Computed values

As1 Ge1 Sb3 Sn1 Zn2 [P1, no. 1], 1.5 GPa by HSE06 hybrid DFT (remark: doubtful) → theoretical smallest direct gap 0.651 eV
Ga6PAs5 [C2], +2% uniaxial strain along [100] by DD-RSH-CAM → theoretical smallest direct gap 1.411 eV
Ga1 Hg2 Na1 S4 [I-42m, no. 121], +2.25% (001) biaxial strain, out-of-plane dimension fixed by DD-r2SCANH → theoretical smallest direct gap 1.637 eV
In5 P1 Sb4 [I-4, no. 82], 3 GPa by CAM-B3LYP → theoretical smallest direct gap 2.801 eV
C8H6F3NO [P-1, no. 2], 4.5 GPa by r2SCAN+D3(BJ) → theoretical smallest direct gap 3.305 eV
Br4 Cs1 Li2 Rb1 [Imm2, no. 44], +2.4% [100]/[010] shear strain by DD-PBE0 → theoretical smallest direct gap 6.944 eV
monoclinic As2Te3, +1.5% [001]/[010] shear strain by HSE06+D3(BJ) → theoretical smallest direct gap 0.850 eV; vs experimental value: unstrained As2Te3 (monoclinic, C2/m): band gap 1.0 eV (0 K)
Pb2Y2ZnW2O12 [R-3], +1% biaxial strain in the (0001) plane by HSE06 hybrid DFT → theoretical smallest direct gap 3.725 eV
Bi3 Sb1 Se1 Te5 [Pm, no. 6], -0.5% (001) biaxial strain by mTASK → theoretical smallest direct gap 0.882 eV
C4H6AuF6N2P [Pa-3, no. 205] by HISS+SOC → theoretical smallest direct gap 6.033 eV
Sb2 Sn1 Te4 [R-3m, no. 166], 3 GPa by HSE06 hybrid DFT → theoretical smallest direct gap 0.203 eV
Ba2 Bi1 O2 Te3 Y1 [Cm, no. 8], constrained to the Ba2ScBiO2Te3 lattice by HSE06 hybrid DFT → theoretical smallest direct gap 2.708 eV
C14H10 [P21, no. 4], 3 GPa by HSEsol → theoretical smallest direct gap 3.235 eV
Pt2Ge2TeSe [P21] by DFT-LDA (remark: doubtful: the gap is so narrow that the bands may be crossed or inverted) → theoretical smallest direct gap 0.744 eV
Nb1 O6 Sc1 Sr2 [C2/m, no. 12] by WC → theoretical smallest direct gap 2.990 eV
B1 Li1 Se2 [I-42d, no. 122], -0.5% [001] uniaxial strain by HSE06 hybrid DFT → theoretical smallest direct gap 2.816 eV, directionally averaged hole effective mass (harmonic mean) 0.372 m₀, median photon energy of the optical transitions 7.153 eV, energy relative to the unstrained structure 0.065 meV per atom, uniaxial stress (tension positive) -0.190 GPa